DFT results

| Formula | Space group | Theory | Remark | Mixing energy relative to GaP and GaN in the F-43m structure [meV/atom] |
|---|---|---|---|---|
| Ga4P3N | P-43m | LDA | - | 157.4 |
| Ga$_4$PN$_3$ | P-43m | PBE | - | 199.0 |
| Ga$_2$PN | P-4m2 | PBE | doubtful: it includes the strain energy of another functional's geometry | 216.5 |